Simulation summary

At the HSE12s level, HfSeTe [P3m1, no. 156] shows a calculated direct gap Eg,dir of 1.338 eV.